An O atom (bonded to 3 Ga; to 2 Ga and 1 Zn without the defect; 2.01 Å from the defect) at an O vacancy (charge +2; the missing O was bonded to 1 Ga and 2 Zn; nearest metals Ga at 2.0 Å, Ga at 3.0 Å, Zn at 3.0 Å, Zn at 3.0 Å and Ga at 3.1 Å) in a-InGaZnO$_{4}$ model prepared by cooling at 270 K/ps was studied in HSE06 on r2SCAN geometries (remark: such values missed their lab check; a learned potential made the glass; includes a lasting rearrangement of the glass), where its NQCC C_Q for ¹⁷O equals 6.12 MHz.